Crystal & Symmetry & Case & Theory & Remark & Result \\
\hline
VAu$_{3}$ & P4/mmm & - & DFT (r2SCAN) & not the ground state; doubtful & bulk resistivity × MFP, basal plane 7.024 10⁻¹⁶ Ω m²; c-axis resistivity–mean free path product 13.37 10⁻¹⁶ Ω m² \\
TaAg & P4/mmm & - & r²SCAN+rVV10 & - & bulk resistivity × MFP, basal plane 5.365 10⁻¹⁶ Ω m²; c-axis resistivity–mean free path product 13.08 10⁻¹⁶ Ω m² \\
TaW$_{2}$Ga & P4/mmm & on the lattice of TaV2Ga & DFT (r2SCAN) & - & bulk resistivity × MFP, basal plane 13.71 10⁻¹⁶ Ω m²; c-axis resistivity–mean free path product 6.755 10⁻¹⁶ Ω m² \\
TaPdS2 & R-3m & on the lattice of VPdS2 & DFT (r2SCAN) & - & bulk resistivity × MFP, basal plane 16.25 10⁻¹⁶ Ω m²; c-axis resistivity–mean free path product 45.41 10⁻¹⁶ Ω m² \\
PdNiSi$_{4}$ & R$\bar{3}$m & - & DFT-PBEsol & - & bulk resistivity × MFP, basal plane 11.46 10⁻¹⁶ Ω m²; c-axis resistivity–mean free path product 13.84 10⁻¹⁶ Ω m²; Poisson's ratio (Voigt–Reuss–Hill average) 0.429; polycrystalline longitudinal elastic wave velocity v$_{l}$ 5.799 km s⁻¹; polycrystalline transverse sound velocity 2.039 km s⁻¹; Θ$_{D}$ (elastic) 283.1 K \\
RuPd & P4/nmm & - & DFT-PBEsol & - & bulk resistivity × MFP, basal plane 4.198 10⁻¹⁶ Ω m²; c-axis resistivity–mean free path product 10.38 10⁻¹⁶ Ω m² \\
Sr$_{2}$CaAl & P4mm & - & DFT (r2SCAN) & - & bulk resistivity × MFP, basal plane 21.07 10⁻¹⁶ Ω m²; c-axis resistivity–mean free path product 15.02 10⁻¹⁶ Ω m² \\
NbRh$_{2}$ & P6$_{3}$/mmc & - & DFT-PBEsol & - & bulk resistivity × MFP, basal plane 15.57 10⁻¹⁶ Ω m²; c-axis resistivity–mean free path product 6.343 10⁻¹⁶ Ω m²; Poisson's ratio (Voigt–Reuss–Hill average) 0.373; polycrystalline longitudinal elastic wave velocity v$_{l}$ 5.641 km s⁻¹; polycrystalline transverse sound velocity 2.537 km s⁻¹; Θ$_{D}$ (elastic) 346.3 K \\
CaF2-type cobalt disilicide & - & +2% biaxial strain in the (111) plane, other dimensions held & DFT-PBEsol & - & bulk resistivity × MFP, basal plane 9.525 10⁻¹⁶ Ω m²; c-axis resistivity–mean free path product 9.385 10⁻¹⁶ Ω m²; energy relative to the unstrained structure 13.74 meV per atom; mean in-plane stress (negative in compression) 8.343 GPa \\
Sc$_{2}$PSe & P4/mmm & - & DFT (r2SCAN) & - & bulk resistivity × MFP, basal plane 14.89 10⁻¹⁶ Ω m²; c-axis resistivity–mean free path product 15.06 10⁻¹⁶ Ω m² \\
NbZn$_{2}$Ga & P4/mmm & - & DFT (r2SCAN) & - & bulk resistivity × MFP, basal plane 17.34 10⁻¹⁶ Ω m²; c-axis resistivity–mean free path product 17.91 10⁻¹⁶ Ω m² \\
LaAgSb & P-6m2 & - & DFT (r2SCAN) & - & bulk resistivity × MFP, basal plane 19.58 10⁻¹⁶ Ω m²; c-axis resistivity–mean free path product 17.05 10⁻¹⁶ Ω m² \\
Sr$_{2}$CuGe & R3m & - & DFT-PBEsol & - & bulk resistivity × MFP, basal plane 17.07 10⁻¹⁶ Ω m²; Poisson's ratio (Voigt–Reuss–Hill average) 0.289 \\
Hf$_{3}$Pd$_{2}$Zn & P4mm & - & DFT-PBEsol & - & bulk resistivity × MFP, basal plane 12.93 10⁻¹⁶ Ω m²; c-axis resistivity–mean free path product 36.95 10⁻¹⁶ Ω m²; Poisson's ratio (Voigt–Reuss–Hill average) 0.350; polycrystalline longitudinal elastic wave velocity v$_{l}$ 4.069 km s⁻¹; polycrystalline transverse sound velocity 1.955 km s⁻¹; Θ$_{D}$ (elastic) 251.8 K \\
NbRhPtAg & I-4m2 & - & DFT (r2SCAN) & - & bulk resistivity × MFP, basal plane 14.87 10⁻¹⁶ Ω m²; c-axis resistivity–mean free path product 9.019 10⁻¹⁶ Ω m² \\
SrMgInZn & R3m & on the lattice of SrMgAgZn & DFT (r2SCAN) & - & bulk resistivity × MFP, basal plane 15.69 10⁻¹⁶ Ω m²; c-axis resistivity–mean free path product 20.12 10⁻¹⁶ Ω m² \\
PtRhIn$_{2}$ & P4/mmm & - & DFT-PBEsol & - & bulk resistivity × MFP, basal plane 17.30 10⁻¹⁶ Ω m²; c-axis resistivity–mean free path product 7.338 10⁻¹⁶ Ω m²; Poisson's ratio (Voigt–Reuss–Hill average) 0.362; polycrystalline longitudinal elastic wave velocity v$_{l}$ 4.277 km s⁻¹; polycrystalline transverse sound velocity 1.986 km s⁻¹; Θ$_{D}$ (elastic) 260.2 K \\
Cu$_{3}$Sc & I4/mmm & - & DFT (r2SCAN) & - & bulk resistivity × MFP, basal plane 9.988 10⁻¹⁶ Ω m²; c-axis resistivity–mean free path product 19.61 10⁻¹⁶ Ω m² \\
Y$_{2}$SiSe & R$\bar{3}$m & on the lattice of Sc2SiSe & DFT (r2SCAN) & - & bulk resistivity × MFP, basal plane 27.94 10⁻¹⁶ Ω m²; c-axis resistivity–mean free path product 57.23 10⁻¹⁶ Ω m² \\
Rh2CuAl & P4/mmm & on the lattice of Ni2CuAl & DFT (r2SCAN) & - & bulk resistivity × MFP, basal plane 5.855 10⁻¹⁶ Ω m²; c-axis resistivity–mean free path product 6.349 10⁻¹⁶ Ω m² \\
SrZn & R$\bar{3}$m & - & DFT (r2SCAN) & - & bulk resistivity × MFP, basal plane 15.67 10⁻¹⁶ Ω m²; c-axis resistivity–mean free path product 16.99 10⁻¹⁶ Ω m² \\
SiAs & I4mm & - & DFT (LDA) & - & bulk resistivity × MFP, basal plane 7.889 10⁻¹⁶ Ω m²; c-axis resistivity–mean free path product 54.72 10⁻¹⁶ Ω m² \\
LaYPd$_{2}$ & P4/mmm & on the lattice of LaYAg2 & DFT (r2SCAN) & - & bulk resistivity × MFP, basal plane 10.70 10⁻¹⁶ Ω m²; c-axis resistivity–mean free path product 11.92 10⁻¹⁶ Ω m² \\
TiPt$_{2}$ & I4/mmm & - & DFT-PBEsol & - & bulk resistivity × MFP, basal plane 9.186 10⁻¹⁶ Ω m²; c-axis resistivity–mean free path product 19.15 10⁻¹⁶ Ω m² \\
BaPt2Zn3 & P6/mmm & - & DFT-PBEsol & - & bulk resistivity × MFP, basal plane 20.62 10⁻¹⁶ Ω m²; c-axis resistivity–mean free path product 8.425 10⁻¹⁶ Ω m²; Poisson's ratio (Voigt–Reuss–Hill average) 0.336; polycrystalline longitudinal elastic wave velocity v$_{l}$ 3.731 km s⁻¹; polycrystalline transverse sound velocity 1.855 km s⁻¹; Θ$_{D}$ (elastic) 232.2 K \\
BaMg$_{2}$Cu & R3m & on the lattice of BaMg2Au & DFT-PBEsol & - & bulk resistivity × MFP, basal plane 12.90 10⁻¹⁶ Ω m²; c-axis resistivity–mean free path product 24.59 10⁻¹⁶ Ω m² \\
Mg$_{2}$RhAl$_{3}$ & R$\bar{3}$m & - & DFT-PBEsol & - & bulk resistivity × MFP, basal plane 14.28 10⁻¹⁶ Ω m²; c-axis resistivity–mean free path product 15.21 10⁻¹⁶ Ω m²; Poisson's ratio (Voigt–Reuss–Hill average) 0.239; polycrystalline longitudinal elastic wave velocity v$_{l}$ 6.806 km s⁻¹; polycrystalline transverse sound velocity 3.983 km s⁻¹; Θ$_{D}$ (elastic) 515.4 K \\
NbZrCN & R3m & - & DFT-PBEsol & - & bulk resistivity × MFP, basal plane 8.031 10⁻¹⁶ Ω m²; c-axis resistivity–mean free path product 12.88 10⁻¹⁶ Ω m² \\
TiCu$_{2}$Sn & P4/mmm & on the lattice of TiCu2Ge & DFT (r2SCAN) & - & bulk resistivity × MFP, basal plane 10.54 10⁻¹⁶ Ω m²; c-axis resistivity–mean free path product 13.79 10⁻¹⁶ Ω m² \\
TiW2 & P-3m1 & - & r²SCAN+rVV10 & - & bulk resistivity × MFP, basal plane 6.744 10⁻¹⁶ Ω m²; c-axis resistivity–mean free path product 7.545 10⁻¹⁶ Ω m² \\
SrCu$_{2}$Sn & R$\bar{3}$m & - & DFT (r2SCAN) & - & bulk resistivity × MFP, basal plane 16.07 10⁻¹⁶ Ω m²; c-axis resistivity–mean free path product 41.05 10⁻¹⁶ Ω m² \\
CuIr$_{2}$ & P$\bar{3}$m1 & - & DFT (LDA) & - & bulk resistivity × MFP, basal plane 5.769 10⁻¹⁶ Ω m²; c-axis resistivity–mean free path product 6.213 10⁻¹⁶ Ω m² \\